compound  symmetry  functional  mixing energy relative to Ag2CdO4 and Au2CdO4 in the I41/a structure [meV per atom]
Ag3 Au1 Cd2 O8  P-1  PBEsol  -3.394